rVV10 predicts that Hf₂SSe₂Te (space group Pm) has a Γ-point frequency of the computational cell's topmost phonon branch of 274.5 cm-1.
r2SCAN gives rhombohedral perovskite KNbO₃ (+2.4% biaxial strain in the (11-20) plane) a theoretical energy gap of 2.81 eV.
HSE06 predicts that 8H-ZnS (space group P6₃mc) (-0.8% biaxial strain in the (11-20) plane) has a theoretical energy gap of 3.44 eV. In the lab, unstrained ZnS (8H, P63mc) shows a band gap of 3.83 eV.
PBEsol gives intermetallic MgPt₅ (space group Cmmm) (+1.5% uniaxial strain along [100], other dimensions held) a lowest q = 0 optical phonon frequency ν_opt (minus sign if imaginary) of 90.68 cm-1.
HSE06 gives SnBr2 (space group C2/m) a theoretical energy gap of 2.50 eV. Experiment gives SnBr2 (Pnma) a band gap of 3.4 eV.
PBEsol gives copper telluride (Cu₃Te₂) (space group P4mm) a formation energy of -0.02 eV/atom.
PET-OMat-S (machine-learned potential) predicts that In₂AlP₂Sb (space group Cm) has a volume of 27.2 Å3/atom.
PET-OMat-S (machine-learned potential) gives ScOF (space group F-43m) a lowest q = 0 optical phonon frequency ν_opt (minus sign if imaginary) of 243.2 cm-1.